Simulation summary

ZnInGaSe4 (I-4) by r2SCAN+rVV10 => magnetic moment per atom 0.0 μB/atom
LuTe (P-6m2, #187) by r2SCAN+rVV10 (remark: the magnetic order is undecided) => magnetic moment per atom 0.4 μB/atom
chalcopyrite AlCuS2, temperature: 300, mass of: Al, mass: 69.7 by Boltzmann equation in r2SCAN, with Al's mass set to 69.7 => share of κ_lat due to interband phonon tunnelling at 300 K (r2SCAN, Boltzmann equation, mass substitution on one element) 1 %, four-phonon contribution to the total scattering rate of heat-carrying phonons at 300 K with one element's mass modified (BTE, r2SCAN) 15 %, κ-weighted median phonon MFP at 300 K with mass substitution on one element (Boltzmann transport, r2SCAN meta-GGA) 188.2 nm
Cd3Se5Sn (C222, #21) by r2SCAN+rVV10, averaged at 300 K => mean hole effective mass mh* 1.06 m_0
LuOsRe (Imma, #74), non-spin-polarized by DFT (r2SCAN) => E_form -0.4 eV/atom
BaC2N2S2 (Pnnm, #58) by DFT (PBEsol) => density 2.66 g/cm3
tetragonal BaO2 (I4/mmm) by DFT (r2SCAN) => calculated smallest direct band-gap energy Eg,dir 2.69 eV
In7LuP8S32 (C2, #5), non-spin-polarized by r2SCAN+rVV10 => E_form -0.6 eV/atom
Ga2Nb5Zr (P-4m2, #115) by DFT (r2SCAN) => magnetic moment per atom 0.0 μB/atom
BH4K (P6_3mc, #186) by hybrid DFT (HSE06) => calculated smallest direct band-gap energy Eg,dir 7.44 eV
GeS3Sc (R-3, #148) by hybrid DFT (HSE06) => calculated bandgap energy 2.0 eV
PdPoSb (P2_13, #198) by DFT (r2SCAN) => cell volume per atom 25 Å³/atom